DFT results

| Compound | Case | Functional | Remark | Bond length averaged over the stretching bonds [Å] | Cartesian interatomic force constant along the bond [eV/Å²] | Assigned motion's contribution to the vibrational band [%] |
|---|---|---|---|---|---|---|
| α-cristobalite SiO2(101) with 4.9 single silanols per nm² | band of the symmetric Hf-N stretch of N bonded to two C and Hf (mixed with the rock of CH3 bonded to N; symmetric N-C stretch of CH3 bonded to N; one mode per cell) at the reacting site after the step La-O-H* + Hf(NMe2)4 → La-O-Hf(NMe2)3* + HNMe2 (earlier: LaCp3 binds at O-H and loses Cp as CpH, then H2O replaces the grafted group's Cp with OH, releasing CpH (twice)), 1.6 nm² cell | r²SCAN+rVV10 | other bonds also changed, which the equation doesn't show; the product may have lower forms | 2.037 | 18.4 | 44 |